First-principles data

tin dioxide [P3_221] by r²SCAN => density 4.987 g/cm³, mean distance to the nearest neighbour 1.946 Å, lattice constant a 5.275 Å, lattice constant c 6.247 Å, shortest distance from Sn to another atom 1.946 Å; vs expt.: SnO2 (P42/mnm): density = 6.99 g/cm³